Calculated properties

compound  space group  method  remark  result
Li₂In₂SeS₃  C2  r²SCAN+D4  -  hole mass (harmonic mean over directions) 0.620 m_e
LuNbO₄ (lutetium niobate)  P4/nbm  AK13  doubtful  hole mass (harmonic mean over directions) 2.317 m_e
Ca₃Hf₂ZrN₆  C2/m  SOGGA  -  hole mass (harmonic mean over directions) 0.381 m_e; highest zone-centre vibration of the computed cell 616.1 cm⁻¹; energy of mixing from CaHfN2 and CaZrN2 in the R-3m structure 0.996 meV/atom
Zn₅SeTe₄  I4̄  r²SCAN+rVV10  -  hole mass (harmonic mean over directions) 0.238 m_e
TlPbTeI  R3m  PBEsol  -  hole mass (harmonic mean over directions) 0.266 m_e; shear modulus (Hill average) 10.79 GPa; Young's modulus (Hill average) 28.48 GPa; elastic constant C11 36.67 GPa; elastic constant C12 18.75 GPa
B₂NP  P4̄m2  rSCAN  -  hole mass (harmonic mean over directions) 0.279 m_e
KAgO₂  C2/m  PBEsol  -  hole mass (harmonic mean over directions) 1.681 m_e; shear modulus (Hill average) 17.68 GPa; Young's modulus (Hill average) 47.30 GPa; Poisson's ratio (Hill average) 0.337; longitudinal speed of sound in a polycrystal 3.966 km/s
CsRb₃Co₂O₄  Amm2  r2SCAN  -  hole mass (harmonic mean over directions) 1.185 m_e; largest spin moment on one atom 2.324 μB
InBPSb  R3m  vdW-DF3-opt1  -  hole mass (harmonic mean over directions) 0.137 m_e
Na₂H₂I₃Br  Fmm2  r2SCAN  doubtful  hole mass (harmonic mean over directions) 0.746 m_e
Cs₃AgMoWO₈  P3m1  rSCAN  doubtful  hole mass (harmonic mean over directions) 5.761 m_e
MgPdO₃  R3̄  mTASK  -  hole mass (harmonic mean over directions) 2.941 m_e
In₆PAs₅  C222  r²SCAN+D3(BJ)  -  hole mass (harmonic mean over directions) 0.059 m_e
SrCaMgAsBi  Cmc21  LDA  -  hole mass (harmonic mean over directions) 0.283 m_e
Mg₅S₂SeTe₂  R3m  r²SCAN+D3(BJ)-ATM  -  hole mass (harmonic mean over directions) 0.538 m_e
Hg₂As₃P  Pc  PBEsol  doubtful  hole mass (harmonic mean over directions) 0.500 m_e
InAlO₃  R3c  LDA  doubtful  hole mass (harmonic mean over directions) 2.729 m_e
Mg₂CdZnSe₂S₂  C2  r2SCAN  -  hole mass (harmonic mean over directions) 0.484 m_e; highest zone-centre vibration of the computed cell 342.4 cm⁻¹; energy of mixing from Mg2CdZnSe4 and Mg2CdZnS4 in the I-42m structure 3.851 meV/atom
Mg₄ZnCdO₆  C2/m  PBEsol  doubtful  hole mass (harmonic mean over directions) 1.432 m_e
CdSb2  Pna21  r2SCAN  -  hole mass (harmonic mean over directions) 0.382 m_e
InBiSe  P2₁/m  r²SCAN+rVV10  -  hole mass (harmonic mean over directions) 0.425 m_e
RbNa₂AgS₂  Pnnm  HSE06  doubtful  hole mass (harmonic mean over directions) 2.628 m_e
In₃TeS₂  C2/m  r²SCAN+rVV10  -  hole mass (harmonic mean over directions) 0.285 m_e; energy of mixing from InTe and InS in the R-3m structure 12.86 meV/atom
SrLa2O4  C2/m  rVV10  doubtful  hole mass (harmonic mean over directions) 2.511 m_e